Computed values

| formula | symmetry | theory | largest Pockels coefficient [pm/V] | largest n3r [pm/V] | largest n3r over the permittivity along the field [pm/V] |
|---|---|---|---|---|---|
| InYTe3 | Ama2 | r2SCAN and r2SCAN+rVV10 | 5.36 | 136 | 9.48 |
| SrTiGe2O7 | C2 | r2SCAN | 7.01 | 53.7 | 3.76 |
| AgGaP2S6 | C2 | r2SCAN and r2SCAN+rVV10 | 0.72 | 15.1 | 1.02 |
| Ag2BaSiSe3S | P1 | r2SCAN and r2SCAN+rVV10 | 4.17 | 67.2 | 5.51 |
| tantalum pentoxide | C2/m | r2SCAN+rVV10 | 0.00 | 0.00 | 0.00 |
| NbInB2O6 | Pmn21 | r2SCAN | 12.8 | 100 | 3.25 |
| PbNa6O5 | I4mm | r2SCAN | 3.79 | 22.0 | 2.55 |
| Ag3TaTe2Se2 | Cmm2 | r2SCAN and r2SCAN+rVV10 | 0.94 | 13.7 | 2.11 |